First-principles data

Within PBEsol+SOC, MnS2 [R-3m] (+3.6% biaxial strain in the (0001) plane) is found to have a net magnetic moment of 1.00 μB/atom.
LaTi2Ga2 [I4/mmm] (lattice parameters set to LaSc2Ga2 values) was studied in GGA-PBEsol, where its net magnetic moment equals 0.37 μB/atom.
Within r²SCAN, RuCd2 [P4/mmm] is found to have a net magnetic moment of 0.16 μB/atom.
Ba2OsBiO6 [R-3] (under uniaxial strain of +0.75% in the [1-100] direction) was studied in LDA (remark: not the ground state), where its net magnetic moment equals 0.30 μB/atom.
Within GGA-PBEsol, SrVO2 [R-3m] (remark: not the ground state) is found to have a net magnetic moment of 0.66 μB/atom.
Within PBEsol+SOC, Ti4Cd3Hg [I4/mmm] is found to have a net magnetic moment of 0.44 μB/atom.
Within r2SCAN+rVV10, MnPt3O6 [Cmmm] (remark: not the ground state) is found to have a net magnetic moment of 0.50 μB/atom.
Fe6SnGe [P4/mmm] (lattice parameters set to Fe6AlGe values) was studied in GGA-PBEsol, where its net magnetic moment equals 1.55 μB/atom.
TiReSSe3 [P3m1] was studied in BEEF-vdW, where its net magnetic moment equals 0.15 μB/atom.
Within WC, TiWCrC3 [P3m1] (on the lattice of TiWTaC3) is found to have a net magnetic moment of 0.34 μB/atom.
Within GGA-PBEsol, Ti3NbN4 [Pmm2] is found to have a net magnetic moment of 0.14 μB/atom.
Fe4Ir [I4/m] (+3% uniaxial strain along [110], other dimensions held) was studied in HSE, where its net magnetic moment equals 2.63 μB/atom.